First-principles data

## Mo2MnVPt4 in Cmmm, No. 65
LDA results
net magnetic moment: 0.3 μB per atom

## ZrVS3Te in P3m1, No. 156
LDA results
net magnetic moment: 0.2 μB per atom

## TiMoPt6 in P4/mmm
HISS results
net magnetic moment: 0.3 μB per atom

## TiPdCuAu in I-4m2
LDA results
net magnetic moment: 0.1 μB per atom

## AgCr2BiF8 in I422, No. 97
M06-2X results
net magnetic moment: 0.7 μB per atom

## CoPdNi4 in P3m1, No. 156, -1.2% [11-20] uniaxial strain
HSE06 results
remark: doubtful: the cell isn't fully relaxed
net magnetic moment: 1.0 μB per atom

## BaMn2Sb2O in P4/mmm
PBEsol results
net magnetic moment: 0.0 μB per atom

## MnPd5 in P-62m, No. 189, shear strain of +4.5% between the [1-100] and [11-20] directions
r2SCAN results
remark: not the ground state
net magnetic moment: 0.9 μB per atom

## Fe2CoIr6 in P-31m, +3% biaxial strain in the (0001) plane
PBEsol results
net magnetic moment: 0.8 μB per atom

## RuOF in P3m1, No. 156
HSE06 results
net magnetic moment: 0.3 μB per atom

## Fe2Co in Fd-3m, No. 227, cell parameters taken from Fe2Pd
r2SCAN results
net magnetic moment: 2.5 μB per atom

## Sr2ZrMnO6 in Fm-3m, No. 225
DD-PBE0 results
remark: not the ground state
net magnetic moment: 0.3 μB per atom

## MnScAlS2Se2 in P1, No. 1
BEEF-vdW results
net magnetic moment: 0.7 μB per atom

## Fe4Ir in I4/m, No. 87, +2% [110] uniaxial strain
PBEsol results
net magnetic moment: 2.0 μB per atom

## PrInSe2 in Amm2
HSE06 results
net magnetic moment: 0.5 μB per atom

## Mn2Ge in P6_3/mmc, No. 194, biaxially strained by +1% in the (0001) plane
HSE06 results
net magnetic moment: 2.8 μB per atom

## FeAlF5 in Immm, No. 71
vdW-DF2 results
net magnetic moment: 0.6 μB per atom

## Ba2Cu2CoO2S2 in I4/mmm
LDA results
net magnetic moment: 0.2 μB per atom

## perovskite-type SmRh3B
HISS results
net magnetic moment: 0.8 μB per atom

## YCo4Sn in Cmmm, No. 65
r2SCAN results
net magnetic moment: 1.2 μB per atom

## HfIrCo4 in F-43m, No. 216
r²SCAN+rVV10 results
net magnetic moment: 1.2 μB per atom

## 1T-CrS2
r2SCAN results
net magnetic moment: 0.7 μB per atom

## Zr2ScFe3Pt6 in C2/m, No. 12
LDA results
net magnetic moment: 0.5 μB per atom

## Fe6PbSi in P4/mmm
AM05 results
net magnetic moment: 1.5 μB per atom